First-principles data

PBEsol run on gadolinium-doped wurtzite AlN (33.3% of cation sites), (0001) film, biaxial strain ε = -1%, one quasi-random cation arrangement in an Al₃₂Gd₁₆N₄₈ cell (remark: the same calculation in r2SCAN+rVV10 missed its lab check) finished: kt² = 9.0 %
LDA run on wurtzite AlN with Mg on 16.7% of the cation sites and Si on 16.7% of the cation sites, (0001) film at +1% biaxial strain, one quasi-random Al32Mg8Si8N48 cell (remark: the same calculation in r2SCAN+rVV10 missed its lab check) finished: kt² = 10.6 %
PBEsol run on AlN (wurtzite), Zn content 4.17% and Ti content 4.17% of cation sites, σ = 0, single SQS configuration, Al₄₄Zn₂Ti₂N₄₈ (remark: the same calculation in r2SCAN+rVV10 missed its lab check) finished: kt² = 7.8 %
r²SCAN run on AlN (wurtzite), Mg content 25% and Ti content 25% of cation sites, σ = 0, single SQS configuration, Al₂₄Mg₁₂Ti₁₂N₄₈ (remark: the same calculation in r2SCAN+rVV10 missed its lab check) finished: kt² = 14.3 %
r²SCAN+rVV10 run on wurtzite AlN with Ca on 8.33% of the cation sites and Hf on 8.33% of the cation sites, (0001) film at -3% biaxial strain, one quasi-random Al40Ca4Hf4N48 cell (remark: this method missed its lab check) finished: kt² = 3.3 %
LDA run on AlN (wurtzite), Zn content 8.33% and Ge content 8.33% of cation sites, σ = 0, single SQS configuration, Al₄₀Zn₄Ge₄N₄₈ (remark: the same calculation in r2SCAN+rVV10 missed its lab check) finished: kt² = 6.5 %
r²SCAN run on lutetium-doped wurtzite AlN (33.3% of cation sites), (0001) film, biaxial strain ε = +1%, one quasi-random cation arrangement in an Al₃₂Lu₁₆N₄₈ cell (remark: the same calculation in r2SCAN+rVV10 missed its lab check) finished: kt² = 18.8 %
r²SCAN run on wurtzite AlN with B on 8.33% of the cation sites, with the dopants filling whole columns along c, stress-free, Al44B4N48 cell (remark: the same calculation in r2SCAN+rVV10 missed its lab check) finished: kt² = 5.9 %
LDA run on lutetium-doped wurtzite GaN (33.3% of cation sites), (0001) film, biaxial strain ε = +3%, one quasi-random cation arrangement in a Ga₃₂Lu₁₆N₄₈ cell (remark: not checked against measurements) finished: kt² = 21.2 %
r²SCAN run on wurtzite Al₀.₇₅Sc₀.₂₅N with 8.33% Ti on the cation sublattice and 8.33% C on the anion sublattice, σ = 0, single SQS configuration, Al₃₂Sc₁₂Ti₄C₄N₄₄ (remark: the same calculation in r2SCAN+rVV10 missed its lab check) finished: kt² = 18.0 %
PBEsol run on AlN (wurtzite), Li content 8.33% and Si content 16.7% of cation sites, σ = 0, single SQS configuration, Al₃₆Si₈Li₄N₄₈ (remark: the same calculation in r2SCAN+rVV10 missed its lab check) finished: kt² = 6.8 %
r²SCAN run on wurtzite AlN with In on 16.7% of the cation sites and Gd on 16.7% of the cation sites, stress-free, one quasi-random Al32In8Gd8N48 cell (remark: the same calculation in r2SCAN+rVV10 missed its lab check) finished: kt² = 6.8 %